First-principles data

Within DFT (PBEsol), KFeO3 (Pm-3m) is found to have a total magnetic moment per atom of 0.8 μB per atom.

Within vdW-DF-cx, NaHCl₂ (Pnnm, no. 58) is found to have a calculated VBM–CBM gap of 6.1 eV.

In₂MoO₆ (indium molybdenum oxide) (I4̄2m, no. 121) was studied in DFT (PBEsol), where its formation energy from the elements equals -1.8 eV per atom.

Within DFT (r2SCAN), WTa (Cmm2) is found to have a V/N of 17 Å³/atom.

Na₂SiN₂ (C2/m, no. 12) was studied in DFT (LDA), where its V/N equals 14 Å³/atom.

Within DFT (PBEsol), Ce₂CN₂O₂ (P3̄m1, no. 164) is found to have a density of states within about 0.2 eV of the Fermi energy of 1.726 states/eV per atom, a spin polarization around the Fermi energy of 96.59 % and a largest single-site spin moment (m_max) of 0.893 μ_B.

CaAl₂Te₄ (calcium aluminum telluride) (P4̄2m, no. 111) was studied in PET-OMAD-S (machine-learned potential) (remark: without LO-TO splitting), where its highest optical phonon frequency at Γ equals 356 cm^-1.

Within r²SCAN+rVV10, C₁₆H₁₁BrO (P2₁/c, no. 14) (P = 1 GPa) is found to have a hole effective mass (harmonic mean over directions) of 3.429 m_0.

Within vdW-DF-cx, ScHfCoZn intermetallic (P4mm, no. 99) (ferromagnetic) (remark: doubtful) is found to have a largest single-site spin moment (m_max) of 0.250 μ_B.

BaHfN2O8 (P-3m1) was studied in SCAN, where its V/N equals 13 Å³/atom.

CuMoSe4 (P-1) was studied in DFT (PBEsol) (remark: without LO-TO splitting), where its highest optical phonon frequency at Γ equals 303 cm^-1.

TiHf₂VO₈ (titanium hafnium vanadium oxide) (C222, no. 21) (in the unit cell of TiHf₂NbO₈) was studied in DFT (r2SCAN), where its spin polarization around the Fermi energy equals 98.90 % and its largest single-site spin moment (m_max) equals 0.907 μ_B.